Formula  Space group  Case  Method  Remark  Result
As vacancy in the interfacial region of pseudomorphic In0.5Al0.5As on In0.5Ga0.5As(001)  -  3.7 Å from interface 1 on the In0.5Ga0.5As side, at a site with 2 Ga and 2 In nearest neighbours  HISS  one site in one model; one charge is only metastable; the defect moves or rebonds away from this site; not converged with the cell's size; the same calculation in HSE06 missed its lab check  thermodynamic charge transition level ε(-1/-3) referenced to the In0.5Ga0.5As valence band maximum 1.29 eV; thermodynamic charge transition level ε(-2/-3) referenced to the In0.5Ga0.5As valence band maximum 1.16 eV
monoclinic ZrO2, space group P21/c, with Ba on 3.12% and Mo on 3.12% of cation sites  -  zero stress, one Zr30BaMoO64 special quasirandom structure (SQS)  DFT-PBEsol  -  mean static dielectric constant at fixed strain 22.5; smallest principal value of εr^S (static) 18.2; second-largest principal static permittivity at constant strain 23.6; largest eigenvalue of the static dielectric tensor at fixed strain 25.7
alpha-quartz SiO2  P3221  Zr on Si's site next to interstitial O, in its lowest form at each charge  DFT-HSE06  the supercell may bias an open shell's anisotropy; not checked against measurements  defect level E(0/-1) − Ev, hydrostatic strain with ΔV/V₀ = -1.5% 3.680 eV; defect level E(0/-1) − Ev, hydrostatic strain with ΔV/V₀ = +1.5% 3.663 eV; (0/-1) charge transition level above the VBM at -2% biaxial strain in the (001) plane 3.733 eV; (0/-1) charge transition level above the VBM at +2% biaxial strain in the (001) plane 3.601 eV; Fermi level above EV at which the stable charge state changes between 0 and -1, for the lowest-energy defect orientation at -1% strain under uniaxial stress along [100] 3.665 eV; Fermi level above EV at which the stable charge state changes between 0 and -1, for the lowest-energy defect orientation at +1% strain under uniaxial stress along [100] 3.636 eV
clean Si(100)-p(2×2) with buckled dimers  -  one impact of a neutral 50 eV Kr atom, impacting along the normal, in-plane distances 1.79 Å from the uppermost Si and 0.84 Å from an Si 1.4 Å below the top, at 0 K  r2SCAN molecular dynamics  one trajectory, not a mean  kinetic energy of the remaining atoms at the end of the simulation (726 fs) 8.19 eV; ΔE_pot at end of run (726 fs) 19.51 eV; energy transferred to the surrounding solid, modelled by damping, over the full 726 fs trajectory 20.88 eV
supported Zn_6 cluster on 1L HfS2 (1T polytype)  -  lowest in energy among the heaped or upright isomers  r2SCAN+rVV10  -  min. d(Zn–Zn), intracluster 2.39 Å; shortest distance to a surface S atom 2.39 Å; overall charge state of the cluster from Bader charge analysis 1.38 e; Σm_Hirshfeld over the cluster atoms (spin only) 0.0 μ_B; adhesion energy relative to the free cluster frozen in its supported geometry (positive = bound) 3.33 eV
perovskite-type SrZrO3 with 2 Na on the Sr sublattice and 1 vacancy on the O sublattice per 8 formula units  -  configuration: lowest-energy found, stress: none, space group: Pm, axes: pseudocubic (a ≤ b ≤ c)  DFT-PBEsol  not checked against measurements  lattice parameter a 4.058 Å; length of lattice vector b 4.076 Å; lattice parameter c 4.104 Å; V/Z 67.89 Å³; mean metal–anion–metal bridging angle between octahedra 155.1 degrees; largest deviation of α, β or γ from 90° 0.6 degrees
short-circuited Ru(0001)/HfO2(111)/Ru(0001) capacitor with a polar Pca2_1 film  -  6 cation planes thick, hcp Ru strained to fit the film, abrupt single-domain model, polarization counted from cubic fluorite, with 1/2 O removed and 1/2 N added for each outermost cation at its top interface, polarized toward the top interface, planes counted from the interface that the polarization points away from  r2SCAN+rVV10  not checked against measurements  cation–anion polar displacement along the film normal in cation plane 1 0.14 Å; cation–anion polar displacement along the film normal in cation plane 2 0.17 Å; cation–anion polar displacement along the film normal in cation plane 3 0.16 Å; cation–anion polar displacement along the film normal in cation plane 4 0.16 Å; cation–anion polar displacement along the film normal in cation plane 5 0.16 Å
gas-phase dissociative electron attachment e⁻ + PCl2(hmds) → PCl(hmds)⁻ + Cl  -  hmds: bis(trimethylsilyl)amido  PBE0-D3(BJ)//ωB97X-D3(BJ)  not checked against measurements  reaction threshold energy from thermochemistry at 0 K 2.12 eV
surface reaction CH3CH2OH_ads → CH2CH2OH_ads + H_ads on Mo(110) with 1.8 × 10¹⁴ cm⁻² of preadsorbed CH2CHCHCH2  -  lateral cell area: 1.12 nm²  optB88-vdW//rev-vdW-DF2  not checked against measurements; the layer has a lower arrangement that the search missed  reaction energy relative to isolated adsorbed species, without coadsorbate interactions -0.40 eV
rutile SnO2  -  magnesium substitutional on tin, orientation-averaged, net charge -1 e, 1 unpaired e⁻, free-carrier scattering not included  r2SCAN + T-matrix and Boltzmann transport  this method missed its lab check on dopants that give free carriers; the defect's scattering is probably a little low; leaves out scattering by the defect's spin or reorientation; the change in the bonds probably reaches beyond the atoms calculated; sensitive to a small gap between the defect's levels  κL at 300 K with 1 × 10¹⁷ defects/cm³ 47.1 W/(m K); lattice thermal conductivity (LTC) with 1 × 10^18 defects/cm^3 at T = 300 K 46.9 W/(m K); lattice thermal conductivity (LTC) with 1 × 10^19 defects/cm^3 at T = 300 K 44.6 W/(m K); lattice thermal conductivity at 300 K for a defect concentration of 1 × 10²⁰ cm⁻³ 32.5 W/(m K); lattice thermal conductivity at 300 K for a defect concentration of 1 × 10²¹ cm⁻³ 14.1 W/(m K)
H3PO4-induced splitting of Hf(OH)3-OHf(OH)3 (HfO2 model cluster) at its Hf–O bond under aqueous conditions  -  explicit solvation by 3 further H2O, 1 mol dm⁻³ etchant, mechanism in which the metal first coordinates the new ligand  ωB97M-V/SMD//B3LYP-D4  this method missed its lab check; includes the metal's uptake of water; the metal may hold too few waters; forms with a further bridge, which can be much lower, were left out  Eel(intermediate) − Eel(separated reactants) with the bond intact and a new non-H2O ligand on the metal -244.4 kJ mol⁻¹; electronic energy of the second transition state (Hf–O bond breaking) with respect to the isolated reactants -183.5 kJ mol⁻¹; ΔEel(separated reactants → product complex) -194.7 kJ mol⁻¹
amorphous Ga-Zn oxide (Ga:Zn = 5:1)  -  Zn atom (bonded to 4 O; 2.41 Å from the defect) at interstitial H (charge -1; as a hydroxyl; nearest metals Ga at 2.3 Å, Zn at 2.4 Å, Ga at 2.6 Å, Ga at 3.1 Å and Zn at 3.2 Å)  DFT-r2SCAN  not checked against measurements; a learned potential made the glass; metals trap two of the electrons; without the cell's charged background, about 0.2 eV higher per unit of positive charge; with the core hole its sign may differ  Zn 1s binding energy shift without final-state effects, relative to the Zn average in the defect-free film 0.30 eV; Zn 1s binding energy shift in the initial-state approximation, relative to the same atom without the defect -0.10 eV
bare monoclinic-phase ZrO2 (-111) substrate  -  C atom (in C2F3O2; bonded to 2 O and C) of reacted CF3COOH (split into C2F3O2 (on Zr) and H (on O)), coverage 0.75 × 10¹⁴ cm⁻²  HSE06 ΔSCF on r2SCAN+rVV10 geometries  not checked against measurements; other products may be lower; less sure, as electrons probably drifted into a level that the hole pulls down  C 1s binding energy minus that of C bonded to 2 O and C in gaseous CF3COOH -2.21 eV
N dangling bond (two Si back-bonds) carrying added F in the interface region of Si3N4 on polar GaN  -  1.8 Å from the N-face GaN (000-1) interface (interface 2) into the amorphous Si3N4  HISS  one site in one model; a metastable level in HSE06; the glass itself may hold the carrier; a lower structure may be missing; the passivant doesn't stay bonded at the defect; the defect moves or rebonds away from this site; a nearby site is lower; a lower state of another sort isn't counted; the same calculation in HSE06 missed its lab check  thermodynamic charge transition level ε(0/-1) referenced to the GaN valence band maximum 0.71 eV
amorphous In-Ga-O with In:Ga = 2:1  -  Ga atom (bonded to 4 O; 2.77 Å from the defect) at an O vacancy with one H 2.6 Å away (charge -1; as H on metal; the missing O was bonded to 3 In and 1 Ga; the metals nearest to the vacant site are In at 1.7 Å, Ga at 2.2 Å, In at 2.2 Å, Ga at 2.5 Å and Ga at 3.5 Å)  DFT-r2SCAN  such values missed their lab check; a learned potential made the glass; metals trap two of the electrons, and in HSE06 such forms are almost never as stable as charge +1; the sign means little, as η is near 1  ⁷¹Ga NMR quadrupolar coupling parameter C_Q -14.7 MHz; electric field gradient asymmetry parameter 0.91
Co on an Al site at the Σ7 (321)[-111] symmetric tilt grain boundary of CsCl-structured RuAl  -  Γ = 1/1.00 atoms/nm²  DFT-PBEsol  not checked against measurements  Rice-Wang embrittlement energy per solute atom, signed negative for embrittlers and positive for cohesion enhancers, solute at its lowest-energy site on either fracture surface 0.49 eV